Calculated properties

formula; symmetry; system; method; average κ_L at 300 K (MLIP, BTE) [W/(m·K)]; κ_ph at 300 K along the most thermally conductive direction, from the BTE using a machine learning potential (MLP) [W/(m·K)]; Boltzmann-transport lattice thermal conductivity κ_l along the poorest-conducting direction at 300 K from a machine-learned force field [W/(m·K)]; κ_ph anisotropy ratio (max/min, 300 K, MLFF + BTE); orientation-averaged phonon thermal conductivity at 300 K excluding phonon-isotope scattering (BTE with MLIP force constants) [W/(m·K)]; average phonon linewidth as a percentage of frequency at 300 K from a BTE calculation with a machine learning potential (MLP) [%]
LiBSe2; #115; temperature: 300, grain: 20; Boltzmann equation in PET-MAD, on a structure that the potential relaxed and DFT didn't; 36.26; 45.90; 16.98; 2.70; 41.42; 0.60
Cu2GeO3; #62; temperature: 300; Boltzmann equation in PET-MAD, on a structure that the potential relaxed and DFT didn't; 2.99; 4.19; 1.56; 2.69; 3.03; 3.37
In2Te4S; P-1; temperature: 300; Boltzmann equation in PET-MAD, on a structure that the potential relaxed and DFT didn't; 1.30; 2.99; 0.26; 11.71; 1.32; 2.30
Cu4B9Se9; #2; temperature: 300; Boltzmann equation in PET-MAD, on a structure that the potential relaxed and DFT didn't; 0.46; 0.56; 0.38; 1.47; 0.46; 5.47